Calculated properties

Formula  Symmetry  Functional  Result  experiment
Ir3OsSr2  P63/mmc  r2SCAN  calculated density 13.78 g/cm^3; atomisation energy per atom 5.66 eV/atom; total density of states (TDOS) at EF 1.082 per eV per atom  -
Mn3MgN  Pm-3m  r2SCAN  calculated density 5.20 g/cm^3; formation energy with respect to competing phases 132 meV atom⁻¹; atomisation energy per atom 3.52 eV/atom; total density of states (TDOS) at EF 0.58 per eV per atom  -
beta-GaLiO2  -  r2SCAN  calculated density 4.21 g/cm^3; formation energy with respect to competing phases -87 meV atom⁻¹; atomisation energy per atom 4.74 eV/atom  density = 4.187 g/cm³ (orthorhombic, point group mm2, single crystal)
RuOF3  Cmc21  r2SCAN+rVV10  calculated density 4.08 g/cm^3; atomisation energy per atom 4.11 eV/atom  -